{"compound": "NH2/NH3-terminated GaN(0001) (3:1, one ligand on every top Ga) after HF adsorption at 1.9 nm⁻²", "system": "1.05 nm² cell", "method": "r2SCAN+rVV10", "remark": "the polar slab has an unscreened field", "number of broken back bonds per cell": 0}
{"compound": "initially clean Ir(100) after adsorption of 6.8 S atoms per nm²", "system": "1.18 nm² cell", "method": "r2SCAN+rVV10", "number of broken back bonds per cell": 0}
{"compound": "H-passivated Si(110) (one H per top Si atom) in which 0.8 H/nm² have been swapped for I", "system": "1.25 nm² cell", "method": "r2SCAN+rVV10", "number of broken back bonds per cell": 0}
{"compound": "pristine CoSi2(111) slab with Si-Co-Si trilayer termination after N adsorption at 3.6 per nm²", "system": "1.10 nm² cell", "method": "r2SCAN+rVV10", "remark": "a rebuilt layer, which a real surface needn't reach; this coverage is unstable against its neighbours, or a lower structure was missed", "number of broken back bonds per cell": 30}